Simulation summary

formula, space group, theory, isochoric specific heat at 298 K [J/(g K)]
CaCu(AsO4)(OH), P212121, r²SCAN, 0.597
monoclinic AlNbO₄, -, r²SCAN, 0.567
orthorhombic Ca₂PtO₄ (calcium platinum oxide), Cmmm, r²SCAN, 0.401
elpasolite AlF₆NaRb₂, -, r²SCAN, 0.637
hexagonal YF₃ (yttrium fluoride), P6₃/m, r²SCAN, 0.581
tetragonal YFeO₄ (yttrium iron oxide), I4₁/amd, r²SCAN+U, 0.552
monoclinic Ge₂P₂S₆, P2₁/c, r²SCAN, 0.538
AuSb2F12, P-1, r²SCAN+rVV10, 0.456
tetragonal Ca₂SSe, P4/mmm, r²SCAN, 0.490
tetragonal FPSrZn, P4/nmm, r²SCAN, 0.452
tetragonal AsCa₄NSe, I4mm, r²SCAN, 0.485
CaHgO2, R-3m, r²SCAN, 0.305
orthorhombic BaY₂Te₄ (barium yttrium telluride), Cmcm, r²SCAN+rVV10, 0.207
orthorhombic BaOSZn, Cmcm, r²SCAN, 0.359
Ni2O(SO4), C2/m, r²SCAN+U, 0.591
ZnCr2F12, P-1, r²SCAN+U+rVV10, 0.746
orthorhombic AgInSSe, I2₁2₁2₁, r²SCAN+rVV10, 0.282
orthorhombic Zr₃WN₆ (zirconium tungsten nitride), Cmc2₁, r²SCAN, 0.336
monoclinic Al₇BN₈, Cm, r²SCAN, 0.744
β2-F₆Na₂Th, -, r²SCAN, 0.508
monoclinic Cs₂S₂O₃·H₂O, C2/m, r²SCAN, 0.437
tetragonal HgBeS₂ (mercury beryllium sulfide), I-42d, r²SCAN, 0.308
Na2Tm2B2TeO10, P21/c, r²SCAN, 0.427
Zr3Pd4Bi4, I-42m, r²SCAN, 0.172
rhombohedral FeCrF₆ (iron chromium fluoride), R-3, r²SCAN+U, 0.727
rhombohedral ClOY, -, r²SCAN+rVV10, 0.455
Cu2CdSiSe4, I-42m, r²SCAN, 0.320
orthorhombic O₄SeSiSm₂, Pbcm, r²SCAN, 0.320
zircon-type AsDyO₄, -, r²SCAN, 0.365
NaCoF3, Cmcm, r²SCAN+U, 0.786
trigonal MnS₁₄Si₂Y₆, P3, r²SCAN, 0.467
rhombohedral Ba₃Er₄O₉ (barium erbium oxide), R32, r²SCAN, 0.279